Computed values

[r2SCAN+rVV10] monoclinic C₈H₁₆N₄S₂ in C2/c, monoclinic: effective mass of electrons at an angle of 3° to the crystallographic c axis = 4.9 m_0, electron mass parallel to the b-axis = 14 m_0, electron mass in a direction 3° away from the perpendicular to the b–c plane = 23 m_0
[r2SCAN+rVV10] monoclinic C₁₆H₁₇ClO₂Sn in Cc, monoclinic: electron effective mass in a direction tilted 8 degrees from the perpendicular to the ab plane = 6.4 m_0, electron mass parallel to the b-axis = 6.5 m_0, me* at 8° from a = 10 m_0
[r²SCAN] monoclinic Eu₂BN₂I in P2₁/m, monoclinic: electron mass parallel to the b-axis = 0.38 m_0, effective mass of electrons at an angle of 6° to [101] = 0.44 m_0, effective mass of electrons at an angle of 8° to [101̄] = 0.68 m_0
[r2SCAN+rVV10] triclinic C₁₆H₁₂BrNO in P1̄, triclinic: me* at 4° from a = 2.9 m_0, me* at 3° from b = 9.0 m_0
[r2SCAN+U] triclinic Ni₂Mn₃W(PO₄)₆ in P1, triclinic: electron effective mass along [111̄] = 1.1 m_0, effective mass of electrons at an angle of 11° to [11̄1] = 3.7 m_0, effective mass of electrons at an angle of 11° to [11̄1̄] = 9.0 m_0
[r2SCAN+rVV10] monoclinic Cs₄AgIBr₂ in P2/m, monoclinic: effective mass of electrons at an angle of 4° to [101] = 0.54 m_0, electron mass parallel to the b-axis = 0.61 m_0, effective mass of electrons at an angle of 4° to [101̄] = 1.6 m_0
[r2SCAN+U] trigonal SrFeRhO₆ in P312, trigonal: in-plane electron effective mass m*ab = 8.5 m_0
[r2SCAN+rVV10] C12H13CdCl2N5 in P-1: electron effective mass along the a axis = 1.7 m_0, effective mass of electrons at an angle of 8° to the crystallographic c axis = 47 m_0
[r2SCAN+rVV10] monoclinic Rb₃LaY₂S₆ in C2/m, monoclinic: electron mass parallel to the b-axis = 0.57 m_0, me* at 8° from a = 0.58 m_0, electron effective mass in a direction tilted 8 degrees from the perpendicular to the ab plane = 0.69 m_0
[r2SCAN+rVV10] monoclinic KNa₃Au₂Sb₂ in Pm, monoclinic: electron mass parallel to the b-axis = 0.11 m_0, electron effective mass in a direction tilted 5 degrees from the perpendicular to the ab plane = 0.39 m_0, me* at 5° from a = 0.96 m_0
[r2SCAN+rVV10] rhombohedral CaSnSe₃ in R3̄, rhombohedral: in-plane electron effective mass m*ab = 0.21 m_0, electron effective mass along c = 0.22 m_0
[r²SCAN] hexagonal NaGaGe in P6₃/mmc, hexagonal: in-plane electron effective mass m*ab = 0.49 m_0, electron effective mass along c = 0.36 m_0